{"compound": "Mg2C3", "space_group": "P2_1/c", "system": "Cl substituting for C (2-fold site), 1 in 18", "method": "PBEsol", "total spin moment m_s of the cell [μB]": 0.999, "maximum atom-resolved spin moment [μB]": 0.143}
{"compound": "Pd13Pt2Au18", "space_group": "P1", "system": "middle pair", "method": "GAM", "remark": "doubtful: it includes the strain energy of another functional's geometry", "binding energy E_b of the defect pair (negative for attraction) [eV]": 0.144}
{"compound": "Sr5Au2Sn5", "space_group": "C2/m", "method": "HSE06", "electronic density of states near the Fermi level (within about 0.4 eV) [states/eV per atom]": 0.424}
{"compound": "HfUN2", "space_group": "P4/mmm", "method": "LDA (VWN)", "electronic density of states near the Fermi level (within about 0.4 eV) [states/eV per atom]": 0.894}